Formula  Space group  Theory  Real part of the dielectric function at 633 nm  Imaginary relative permittivity (2nk) at 633 nm
LaBi3  Cmcm, orthorhombic  r2SCAN+rVV10  -11  15